First-principles data

Sr3Pt4As4 [Immm] by r2SCAN -> R(450 nm) 34 %, R(550 nm) 49 %, R(633 nm) 52 %, R(650 nm) 53 %
Ti2NbPd8 [C2/m] by r2SCAN -> R(450 nm) 56 %, R(550 nm) 56 %, R(633 nm) 57 %, R(650 nm) 56 %
SrAu12 [I4/mmm] by r2SCAN -> R(450 nm) 45 %, R(550 nm) 61 %, R(633 nm) 72 %, R(650 nm) 74 %
HfRuGa2 [P2_1/m] by r2SCAN -> R(450 nm) 48 %, R(550 nm) 50 %, R(633 nm) 50 %, R(650 nm) 52 %
SrMg2Au2Ga2 [R-3m] by r2SCAN -> R(450 nm) 43 %, R(550 nm) 44 %, R(633 nm) 56 %, R(650 nm) 58 %
Ni4Pd5 [I4/mmm] by r2SCAN -> R(450 nm) 64 %, R(550 nm) 69 %, R(633 nm) 72 %, R(650 nm) 72 %
La2RhCuAs2O2 [P-4m2] by r2SCAN -> R(450 nm) 30 %, R(550 nm) 30 %, R(633 nm) 27 %, R(650 nm) 26 %
rock-salt holmium monobismuthide by r2SCAN+rVV10 -> R(450 nm) 41 %, R(550 nm) 41 %, R(633 nm) 41 %, R(650 nm) 41 %